Simulation summary

Compound  Space group  System  expt.  Theory  Remark  Result
Ga<sub>2</sub>Al<sub>4</sub>N<sub>3</sub>P<sub>3</sub>  Cm  Cd incorporated on the Ga sublattice (Cd<sub>Ga</sub>) (4-fold site), substitution level 1/4  -  HSE06  -  calculated widest band gap in the vicinity of the Fermi level 0.416 eV; calculated energy separation between the highest filled and lowest empty states 0.000 eV
ilmenite NiTiO3  R-3  -  ordered moment = 2.3 μB (for Ni, neutron diffraction)  HSE06  not the ground state  calculated widest band gap in the vicinity of the Fermi level 4.078 eV; calculated energy separation between the highest filled and lowest empty states 4.078 eV; highest spin magnetic moment among all atomic sites 1.740 Bohr magnetons
low-pressure Mg<sub>3</sub>BN<sub>3</sub>  -  Hf incorporated on the Mg sublattice (Hf<sub>Mg</sub>) (3-fold site), substitution level 1/18  -  HSE06  doubtful: the moment doesn't fit the electron count, so bands are partly filled on this k-mesh  calculated widest band gap in the vicinity of the Fermi level 1.306 eV; calculated energy separation between the highest filled and lowest empty states 0.000 eV; total magnetic moment per cell 1 Bohr magnetons; highest spin magnetic moment among all atomic sites 0.184 Bohr magnetons
Mg<sub>2</sub>Cd<sub>2</sub>S<sub>3</sub>Se  Cmmm  -  -  HSE06  -  calculated widest band gap in the vicinity of the Fermi level 0.960 eV; calculated energy separation between the highest filled and lowest empty states 0.960 eV